We ran HSEsol+SOC on a 2D form of CaThBr6 (#51) (2-layer slab) (remark: doubtful: the cell may not be fully relaxed) and found that its electron affinity is 4.00 eV.

We ran r²SCAN on the neutral iridium vacancy (V_Ir) in IrRh7 (#225) (supercell of 32 atoms) and found that its density of states within about 0.4 eV of the Fermi level is 1.264 states/eV per atom.

We ran optPBE-vdW on a (1 1 0)-oriented surface of Pd8Zn2Sb (#12) (d_slab = 7.7 Å) and found that its density of states within about 0.2 eV of the Fermi level is 0.463 states/eV per atom.

When the neutral niobium vacancy (V_Nb) in Nb3Mo13 (#221) (32-site supercell, μ_Mo at the Mo-rich limit) is calculated with vdW-DF2 (remark: doubtful: it includes the strain energy of another functional's geometry), the defect formation energy is 2.39 eV.

We ran HSE on a (110) film of Ir2ZnAl (about 13 Å thick, with Co for the outermost Ir) and found that its calculated band gap is 0.00 eV.

When NdSbTe (P4/nmm) is calculated with MACE-MPA-0 (machine-learned potential), the volume is 30.2 Å³ per atom.

We ran OFR2 on the (001) surface of Au2Pd3Sn2 (C2/m) (19.6 Å film) (remark: doubtful: it includes the strain energy of another functional's geometry) and found that its surface energy is 0.93 J/m².

When the (110) surface of TaPd5Zn4 (P4/mmm) (8.0 Å film) is calculated with r2SCAN+SOC, the work function is 4.47 eV.

We ran B3LYP on the neutral nitrogen vacancy (V_N) (site 2 of 8) in YInAl6N8 (#6) (supercell of 32 atoms) and found that its calculated widest gap near the Fermi level is 1.977 eV, its calculated gap between filled and empty levels is 0.698 eV, its net spin moment of the cell is 1 μB and its largest spin moment on one atom is 0.104 μB.

We ran OFR2 on Sc3WHf3N8 (#166) (remark: doubtful: it includes the strain energy of another functional's geometry) and found that its energy of formation is -1.81 eV per atom.

We ran r²SCAN on a neutral Mn vacancy (site 1 of 2) in MgMn2SnO6 (R3) (40-atom cell) and found that its calculated widest gap near the Fermi level is 0.435 eV and its calculated gap between filled and empty levels is 0.000 eV.

When Mg2CdZn2Se5 (#119) is calculated with r2SCAN-L, the calculated smallest direct gap is 1.742 eV.

We ran revTPSS on CdSbO3 (#146) and found that its hole mass (harmonic mean over directions) is 2.058 m_e.

We ran HSE on a film, in (010) orientation, of Nb5Ni (film thickness ~13 Å, {110}-oriented with respect to the parent cubic axes) and found that its density of states within about 0.2 eV of the Fermi level is 0.915 states/eV per atom.

When a (1 0 0)-oriented surface of Mg3Ge2 (#96) (d_slab = 10.6 Å) is calculated with GGA-PBEsol, the mean distance to the nearest neighbour is 2.698 Å, the distance between the film's outermost nuclei is 10.17 Å and the shortest distance between two atoms is 2.574 Å.

When a (1 1 0)-oriented surface of BaAgSbSe3 (#11) (d_slab = 11.3 Å) is calculated with r²SCAN, the ionization potential is 4.40 eV.